DFT results

With transition-state theory on HSE06-D3(BJ)//r2SCAN+rVV10 with a CCSD(T) cluster correction, we obtain for the reaction O-MoCl4* + H2O + H2O → O-MoCl3(OH)* + HCl + H2O (co-reactant's ligand exchange; following O-H* + MoCl5 → O-MoCl4* + HCl; the grafted Mo is bonded to one O of the surface) on α-cristobalite SiO2(101) with 4.9 single silanols per nm² (1.63 nm² cell) (remark: r2SCAN+rVV10 missed its lab check on barriers; the products lie above the transition state; the saddle may be that of another motion) a log10 of the rate constant in s⁻¹ from an intermediate at 100 °C of 4.6, a log10 of the rate constant in s⁻¹ from an intermediate at 200 °C of 6.7, a log10 of the rate constant in s⁻¹ from an intermediate at 300 °C of 8.1 and a log10 of the rate constant in s⁻¹ from an intermediate at 400 °C of 9.1.
Calculations on the reaction H* + H* → H2(g) (recombinative desorption) with one atom from each of two neighbouring top atoms that aren't dimerised (SiH-H and SiH-H) on (2×1) phase of H-covered Si(001) (2.36 nm² slab cell) with transition-state theory on ωB97M-V//r2SCAN+rVV10 (remark: r2SCAN+rVV10 missed its lab check on barriers; a lower path may exist) yield a log10 k (k in s⁻¹) at 400 °C of -8.5, a log10 k (k in s⁻¹) at 600 °C of -3.5, a log10 k (k in s⁻¹) at 800 °C of -0.3 and a log10 k (k in s⁻¹) at 1000 °C of 1.9.